Computed values

Calculations on the Ca2ZnN2 (001)/Si (100) interface, lattice match 2 with r2SCAN+rVV10 yield a work of separation per unit area of 0.764 J/m², a shortest nearest-neighbour distance across the interface of 3.09 Å and an interface dipole (ID) of -3.40 eV.

With r2SCAN+rVV10, we obtain for the ScNbO4 (010)/Bi2Se3 (0001) interface a work of separation per unit area of 0.307 J/m², a shortest nearest-neighbour distance across the interface of 3.02 Å and an interface dipole (ID) of 0.113 eV.